1. wurtzite zinc oxide (P6$_3$mc), complex of Mg incorporated on the Zn sublattice and Cu incorporated on the Zn sublattice ($\mathrm{Mg_{Zn}}$–$\mathrm{Cu_{Zn}}$), charge +1, spin 1, about C1 symmetry, nucleus: Zn with 4 O at 1.95 to 2.04 Å, 3.31 Å from the atom with the most spin: r2SCAN on HSE06 geometries eQV_zz/h (⁶⁷Zn) 10.7 MHz, Voronoi spin population of the atom 0.006 electrons